| formula | case | theory | remark | O 1s binding energy shift in the initial-state approximation, relative to the O mean in the pristine film [eV] | O 1s binding energy shift in the initial-state approximation, relative to the same atom without the defect [eV] |
|---|---|---|---|---|---|
| InGaZnO4 quenched into the amorphous state at 3 K ps⁻¹ | O atom (bonded to 1 In, 2 Ga and 1 Zn; 2.95 Å from the defect) at an O vacancy (charge +2; the missing O was bonded to 3 Ga; nearest metals Ga at 1.7 Å, Ga at 2.1 Å, Ga at 2.7 Å, Ga at 2.7 Å and In at 3.3 Å) | r2SCAN | not checked against measurements; a learned potential made the glass; includes a lasting rearrangement of the glass; without the cell's charged background, about 0.2 eV higher per unit of positive charge; with the core hole its sign may differ | -0.15 | -0.07 |